Computed values

Formula; Case; Method; Remark; Result
hydroxylated m-HfO2(-111) with terminal and bridging OH coverages of 2.3 and 2.3 nm⁻²; "O atom (in C9H21O3Ti; bonded to C and Ti) of the adsorbed product of the step O-H* + Ti(OiPr)4 → O-Ti(OiPr)3* + iPrOH, coverage = 0.76/nm2"; r²SCAN on r²SCAN+rVV10 geometries; the product may have lower forms; "O Bader charge (ground state) -1.16 e; O Bader charge (core-hole state, incl. hole charge) -0.70 e; Bader electrons gained by the adsorbate upon core-hole creation (overestimates the charge transfer) 0.27"
gas-phase dissociative ionization e⁻ + MoPhF5 → MoPhF4 + F⁺ + 2 e⁻; -; r²SCAN-D4//ωB97X-D3(BJ); not checked against measurements; 0 K thermochemical threshold energy 20.98 eV
interstitial O in a stack of orthorhombic Hf0.5Zr0.5O2 between TiN(111) electrodes; 2.6 angstrom beneath interface no. 1 within the electrode, 6.3×10¹³ per square centimetre; HSE06 hybrid DFT; "one site in one model; only metastable here; run without spin; not checked against measurements"; E^f at E_F of the metal electrode, vs. O2 molecules 1.28 eV
gas-phase ion-pair dissociation e⁻ + BCl2(NH2) → BCl(NH2)⁺ + Cl⁻ + e⁻; -; r²SCAN-D4//ωB97X-D3(BJ); not checked against measurements; 0 K thermochemical threshold energy 8.44 eV